Crystal  System  Method  Remark  Result
bare Ir(111) slab  reaction MoO2Cl2 → MoO2Cl* + Cl*, 1.02 nm² surface unit cell  optB88-vdW//r²SCAN+rVV10  not checked against measurements  reaction energy from the separated reactants to the adsorbed products -1.92 eV
amorphous ternary oxide containing indium and gallium in a mole ratio of 3 to 1  O atom (bonded to 1 In and 2 Ga; to 2 In and 1 Ga without the defect; 2.91 Å from the defect) at interstitial H (charge -1; as a hydroxyl; nearest metals In at 2.6 Å, In at 2.6 Å, In at 2.7 Å, Ga at 2.8 Å and Ga at 2.9 Å)  LAK on r²SCAN geometries  such values missed their lab check; a learned potential made the glass; it may ionize in a larger cell; metals trap two of the electrons, and in HSE06 such forms are almost never as stable as charge +1  ¹⁷O NMR quadrupolar coupling parameter C_Q 4.67 MHz
surface reaction ScI3(ads) + Al(ads) → ScI2(ads) + AlI(ads) on Al/Sc-terminated Al3Sc(111)  -  rev-vdW-DF2  this method missed its lab check  E_act vs. separately adsorbed reactants 0.92 eV
elementary step Ta(CH3)3Cl2* + SiI3* → Ta(CH3)3Cl* + SiClI3* on Si-terminated TaSi2(10-12)  -  r²SCAN+rVV10//rev-vdW-DF2  this method puts whole depositions too far uphill  reaction energy relative to isolated adsorbed species, without coadsorbate interactions 1.20 eV